First-principles data

- Pd5 Te2 (C2/m): PBEsol+DMFT at 600 K with a fixed double counting, paramagnetic paramagnet's gap by DMFT 0.0 eV, mass enhancement by DMFT 1.05, electronic heat capacity coefficient γ by DMFT, per formula unit 8.9 mJ/(mol K²), largest instantaneous local moment along one axis by DMFT 0.67 μB, paramagnet's largest lasting local moment along one axis by DMFT 0.02 μB
- Nb2VN3 (P-6m2), double counting: following, bands: r2scan, kelvin: 600: r2SCAN+DMFT at 600 K, paramagnetic paramagnet's gap by DMFT 0.0 eV, paramagnet's largest lasting local moment along one axis by DMFT 0.78 μB, largest instantaneous local moment along one axis by DMFT 1.86 μB
- Cr6 Ga1 Ge1 (Pm-3), double counting: fixed, bands: pbesol, kelvin: 600: PBEsol+DMFT at 600 K with a fixed double counting, paramagnetic paramagnet's gap by DMFT 0.0 eV, mass enhancement by DMFT 1.44, electronic heat capacity coefficient γ by DMFT, per formula unit 25.2 mJ/(mol K²), paramagnet's largest lasting local moment along one axis by DMFT 0.32 μB, largest instantaneous local moment along one axis by DMFT 2.11 μB
- cubic perovskite SrCrO₃ (Pm-3m), double counting: following, bands: r2scan, kelvin: 600: r2SCAN+DMFT at 600 K, paramagnetic paramagnet's gap by DMFT 0.0 eV, paramagnet's largest lasting local moment along one axis by DMFT 1.66 μB, largest instantaneous local moment along one axis by DMFT 2.25 μB
- Li3Co4Ni3Ga8 (Cmmm), double counting: fixed, bands: r2scan, kelvin: 600: r2SCAN+DMFT at 600 K with a fixed double counting, paramagnetic paramagnet's gap by DMFT 0.0 eV, paramagnet's largest lasting local moment along one axis by DMFT 0.67 μB, largest instantaneous local moment along one axis by DMFT 1.52 μB
- Co5 Si3 (I4/mcm), double counting: fixed, bands: pbesol, kelvin: 600: PBEsol+DMFT at 600 K with a fixed double counting, paramagnetic paramagnet's gap by DMFT 0.0 eV, mass enhancement by DMFT 1.59, electronic heat capacity coefficient γ by DMFT, per formula unit 37.2 mJ/(mol K²), paramagnet's largest lasting local moment along one axis by DMFT 0.41 μB, largest instantaneous local moment along one axis by DMFT 1.40 μB
- Lu1 Ni4 Sn2 (I4/mcm): r2SCAN+DMFT at 600 K with a fixed double counting, paramagnetic paramagnet's gap by DMFT 0.0 eV, mass enhancement by DMFT 1.24, electronic heat capacity coefficient γ by DMFT, per formula unit 11.0 mJ/(mol K²), largest instantaneous local moment along one axis by DMFT 0.95 μB, paramagnet's largest lasting local moment along one axis by DMFT 0.06 μB
- K3BaNb2Mo2O12 (Fdd2), double counting: following, bands: pbesol, kelvin: 600: PBEsol+DMFT at 600 K, paramagnetic paramagnet's gap by DMFT 0.0 eV, mass enhancement by DMFT 1.37, electronic heat capacity coefficient γ by DMFT, per formula unit 22.0 mJ/(mol K²), paramagnet's largest lasting local moment along one axis by DMFT 0.41 μB, largest instantaneous local moment along one axis by DMFT 1.68 μB
- O3 Sr1 V1 (R-3m), double counting: following, bands: r2scan, kelvin: 600: r2SCAN+DMFT at 600 K, paramagnetic paramagnet's gap by DMFT 0.0 eV, paramagnet's largest lasting local moment along one axis by DMFT 0.58 μB, largest instantaneous local moment along one axis by DMFT 1.61 μB
- LaCo2Cu3 (Cmmm), double counting: fixed, bands: pbesol, kelvin: 600: PBEsol+DMFT at 600 K with a fixed double counting, paramagnetic paramagnet's gap by DMFT 0.0 eV, mass enhancement by DMFT 2.02, electronic heat capacity coefficient γ by DMFT, per formula unit 36.9 mJ/(mol K²), paramagnet's largest lasting local moment along one axis by DMFT 0.72 μB, largest instantaneous local moment along one axis by DMFT 1.56 μB
- Fe2 N2 Nb1 (P-3), double counting: fixed, bands: r2scan, kelvin: 600: r2SCAN+DMFT at 600 K with a fixed double counting, paramagnetic paramagnet's gap by DMFT 0.0 eV, largest instantaneous local moment along one axis by DMFT 2.17 μB
- Al1 C28 Li2 S8 V3 (R-3), double counting: fixed, bands: pbesol, kelvin: 600: PBEsol+DMFT at 600 K with a fixed double counting, paramagnetic paramagnet's gap by DMFT 0.0 eV, mass enhancement by DMFT 1.87, electronic heat capacity coefficient γ by DMFT, per formula unit 66.0 mJ/(mol K²), paramagnet's largest lasting local moment along one axis by DMFT 0.85 μB, largest instantaneous local moment along one axis by DMFT 1.93 μB
- Ca5Cr3O13 (P63/m), j: 0.2, double counting: following, bands: pbesol, kelvin: 600: PBEsol+DMFT at 600 K with J = 0.2 eV, paramagnetic paramagnet's gap by DMFT 0.0 eV, paramagnet's largest lasting local moment along one axis by DMFT 0.56 μB, largest instantaneous local moment along one axis by DMFT 1.61 μB
- Mn1 Ti4 (I4/m), double counting: fixed, bands: r2scan, kelvin: 600: r2SCAN+DMFT at 600 K with a fixed double counting, paramagnetic paramagnet's gap by DMFT 0.0 eV, mass enhancement by DMFT 1.15, electronic heat capacity coefficient γ by DMFT, per formula unit 14.0 mJ/(mol K²), paramagnet's largest lasting local moment along one axis by DMFT 0.12 μB, largest instantaneous local moment along one axis by DMFT 1.70 μB
- Al1 Co6 Si1 (P4/mmm): PBEsol+DMFT at 600 K with a fixed double counting, paramagnetic paramagnet's gap by DMFT 0.0 eV, mass enhancement by DMFT 4.42, electronic heat capacity coefficient γ by DMFT, per formula unit 194.6 mJ/(mol K²), largest instantaneous local moment along one axis by DMFT 1.84 μB, paramagnet's largest lasting local moment along one axis by DMFT 1.55 μB
- Hf3Co4Pd2In3 (I4/mmm), double counting: fixed, bands: r2scan, kelvin: 600: r2SCAN+DMFT at 600 K with a fixed double counting, paramagnetic paramagnet's gap by DMFT 0.0 eV, paramagnet's largest lasting local moment along one axis by DMFT 0.50 μB, largest instantaneous local moment along one axis by DMFT 1.46 μB